Computed values

## KScO2 (P63/mmc)
WC results
calculated minimum direct energy gap: 4.229 eV

## zinc iron antimonide (ZnFeSb) (P4/nmm, no. 129)
optB86b-vdW results
average DOS within approximately ±0.2 eV of the Fermi level: 0.681 states/eV per atom

## intermetallic AuAg (P-3m1, no. 164)
optPBE-vdW results
calculated bandgap energy: 0.00 eV

## cesium lithium zinc fluoride (CsLiZnF6) (P312, no. 149)
DFT-r2SCAN results
average volume per atom: 16.4 Å3/atom